1. Ni-doped Σ9 (221)[1-10] symmetric tilt grain boundary of fcc Cu, solute on the Cu site 0.5 Å away from the interface plane, boundary area of 0.77 nm² per solute atom: r²SCAN (remark: this method missed its lab check) segregation energy from a substitutional site in bulk Cu (negative if bound) 0.10 eV